Within PBEsol, Rb2HfCl6 (rubidium hexachlorohafnate) (space group P-3m1, trigonal) (remark: without LO-TO splitting) is found to have a highest optical phonon frequency at Γ of 328 cm-1. Within HSE06, Al2CdTe2Se2 (space group C2, monoclinic) (remark: without LO-TO splitting) is found to have a highest optical phonon frequency at Γ of 362 cm-1. Within PBEsol, B2NP (space group P-4m2) (+1.2% biaxial strain in the (110) plane) (remark: without LO-TO splitting) is found to have a highest optical phonon frequency at Γ of 957 cm-1. ordered Mg0.25Cd0.75S0.5Se0.5 (space group R3m, rhombohedral) (under 1.5 GPa) was studied in PBEsol (remark: without LO-TO splitting), where its highest optical phonon frequency at Γ equals 320 cm-1.